Calculated properties

Q: What does GGA-PBEsol give for ZrOTe (P4̄m2)?
A: The volume is 23.1 A^3/atom.

Task: estimate the TASK result for Mo₃WTe₈ (Pmm2) ((010) biaxial strain, ε = +1.6%).
Answer: electron band mass 0.83 m0